Computed values

Formula; Method; Remark; Allen-Feldman thermal conductivity at 300 K [W/m·K]; Thermal diffusivity κ/(ρc) at 300 K [mm²/s]
melt-quenched amorphous germanium-silicon-selenium-sulfur (14 at.% Ge, 20 at.% Si, 50 at.% Se and 16 at.% S); r²SCAN+rVV10; "a learned potential made the glass; this method failed its lab check; its conductivities tend to be low"; 0.150; 0.125